## Si vacancy near the SiO₂/4H-SiC interface, with SiO₂ on both polar faces, depth 0.7 Å in the 4H-SiC, SiO₂ on Si-face (0001), interface 1
HSE06 results
remark: one site in one model; shallow levels aren't counted; the defect moves or rebonds away from this site; includes a wider rearrangement of the stack
most stable defect charge state at the valence-band edge of 4H-SiC: 2 e
q(E_F = E_C), 4H-SiC: -3 e